DFT results

compound & symmetry & method & result \\
\hline
Li3CmS3 & R-3, rhombohedral & r²SCAN & Li–S nearest-neighbor distance 2.44 angstrom; Cm–S nearest-neighbor distance 2.79 angstrom \\
Ca6InN5 & P63/mcm, hexagonal & r²SCAN & In–N nearest-neighbor distance 2.05 angstrom; Ca–N nearest-neighbor distance 2.33 angstrom \\
Cu6YZr2 & P6/mmm, hexagonal & r²SCAN & minimum Cu–Cu interatomic distance 2.40 angstrom; Zr–Cu nearest-neighbor distance 2.88 angstrom; Y–Cu nearest-neighbor distance 2.91 angstrom \\
RuSn6Bi2 & P-62m & r2SCAN+rVV10 & Ru–Sn nearest-neighbor distance 2.79 angstrom; Sn–Bi nearest-neighbor distance 3.21 angstrom \\
C13H8Cu2N2O5 & C2/c & r2SCAN+rVV10 & H–C nearest-neighbor distance 1.08 angstrom; C–O nearest-neighbor distance 1.17 angstrom; N–C nearest-neighbor distance 1.34 angstrom; minimum C–C interatomic distance 1.39 angstrom; Cu–C nearest-neighbor distance 1.87 angstrom \\
CrLiO2 & Fd-3m, cubic & r2SCAN+U & Cr–O nearest-neighbor distance 2.00 angstrom; Li–O nearest-neighbor distance 2.12 angstrom \\
phenacite-type Li2O4W & - & r²SCAN & W–O nearest-neighbor distance 1.78 angstrom; Li–O nearest-neighbor distance 1.93 angstrom \\
Cl5CuMnRb & C2/c, monoclinic & r2SCAN+U+rVV10 & Cu–Cl nearest-neighbor distance 2.26 angstrom; Mn–Cl nearest-neighbor distance 2.43 angstrom; Rb–Cl nearest-neighbor distance 3.20 angstrom \\
BaCu4P2 & Cmmm, orthorhombic & r²SCAN & Cu–P nearest-neighbor distance 2.27 angstrom; Ba–P nearest-neighbor distance 3.40 angstrom \\
FO3SeY & P21/m, monoclinic & r²SCAN & Se–O nearest-neighbor distance 1.67 angstrom; Y–F nearest-neighbor distance 2.19 angstrom \\
EuF6Fr2Tl & Fm-3m, cubic & r²SCAN & Eu–F nearest-neighbor distance 2.22 angstrom; Tl–F nearest-neighbor distance 2.66 angstrom; Fr–F nearest-neighbor distance 3.46 angstrom \\
Cl8KLiTl2 & I-4, tetragonal & r2SCAN+rVV10 & Tl–Cl nearest-neighbor distance 2.45 angstrom; Li–Cl nearest-neighbor distance 2.76 angstrom; K–Cl nearest-neighbor distance 3.00 angstrom \\
BrI2Pu & Immm, orthorhombic & r2SCAN+rVV10 & Pu–Br nearest-neighbor distance 2.87 angstrom; Pu–I nearest-neighbor distance 3.09 angstrom \\
Ga3Y & R-3m, rhombohedral & r²SCAN & minimum Ga–Ga interatomic distance 2.64 angstrom; Y–Ga nearest-neighbor distance 3.00 angstrom \\
FeB-type PtY & - & r²SCAN & Y–Pt nearest-neighbor distance 2.88 angstrom \\
PrAgSb2 & P4/nmm & r2SCAN+rVV10 & Ag–Sb nearest-neighbor distance 2.86 angstrom; minimum Sb–Sb interatomic distance 3.08 angstrom; Pr–Sb nearest-neighbor distance 3.24 angstrom \\
Cs3RbK4I8 & R-3m & r2SCAN+rVV10 & K–I nearest-neighbor distance 3.52 angstrom; Rb–I nearest-neighbor distance 3.71 angstrom; Cs–I nearest-neighbor distance 3.78 angstrom \\
Ba2PtGe3 & Fmmm & r²SCAN & Pt–Ge nearest-neighbor distance 2.47 angstrom; Ba–Ge nearest-neighbor distance 3.51 angstrom \\
PPa2Ru6 & Fm-3m, cubic & r²SCAN & Ru–P nearest-neighbor distance 2.21 angstrom; Pa–Ru nearest-neighbor distance 2.95 angstrom \\
Hg2SSe & P-4m2, tetragonal & r2SCAN+rVV10 & Hg–S nearest-neighbor distance 2.56 angstrom; Hg–Se nearest-neighbor distance 2.65 angstrom \\
GeB4O7 & Pmn21 & r²SCAN & B–O nearest-neighbor distance 1.39 angstrom; Ge–O nearest-neighbor distance 2.06 angstrom \\
InNbNiS3 & Cmcm, orthorhombic & r²SCAN & Ni–S nearest-neighbor distance 2.21 angstrom; Nb–S nearest-neighbor distance 2.51 angstrom; In–S nearest-neighbor distance 3.05 angstrom \\
Ba4MnO12Ta3 & Im-3m, cubic & r2SCAN+U & Ta–O nearest-neighbor distance 1.94 angstrom; Mn–O nearest-neighbor distance 2.17 angstrom; Ba–O nearest-neighbor distance 2.91 angstrom \\
Ga2HfNi4Sc & P-6m2, hexagonal & r²SCAN & Ni–Ga nearest-neighbor distance 2.41 angstrom; Hf–Ni nearest-neighbor distance 2.64 angstrom; Sc–Ni nearest-neighbor distance 2.71 angstrom \\
Rb2Ti2O5 & C2/m & r²SCAN & Ti–O nearest-neighbor distance 1.71 angstrom; Rb–O nearest-neighbor distance 2.88 angstrom \\
Al8Ir2Si & C2/m, monoclinic & r²SCAN & minimum Al–Al interatomic distance 2.42 angstrom; Al–Si nearest-neighbor distance 2.53 angstrom; Ir–Al nearest-neighbor distance 2.53 angstrom \\
GeNi14Rh & Amm2, orthorhombic & r²SCAN & minimum Ni–Ni interatomic distance 2.45 angstrom; Rh–Ge nearest-neighbor distance 2.48 angstrom \\
Cl4Hf & C2/c, monoclinic & r2SCAN+rVV10 & Hf–Cl nearest-neighbor distance 2.31 angstrom \\
AlBiCu2Se4 & I-42m, tetragonal & r2SCAN+rVV10 & Al–Se nearest-neighbor distance 2.40 angstrom; Cu–Se nearest-neighbor distance 2.43 angstrom; Bi–Se nearest-neighbor distance 2.83 angstrom \\
KLiSe3Ti & C2/c, monoclinic & r2SCAN+rVV10 & Ti–Se nearest-neighbor distance 2.33 angstrom; Li–Se nearest-neighbor distance 2.53 angstrom; K–Se nearest-neighbor distance 3.38 angstrom \\
CdAu2I4 & I-4 & r2SCAN+rVV10 & Au–I nearest-neighbor distance 2.78 angstrom; Cd–I nearest-neighbor distance 2.81 angstrom \\
CuFe2O12P3 & C2/c, monoclinic & r2SCAN+U & P–O nearest-neighbor distance 1.51 angstrom; Fe–O nearest-neighbor distance 1.90 angstrom; Cu–O nearest-neighbor distance 2.04 angstrom \\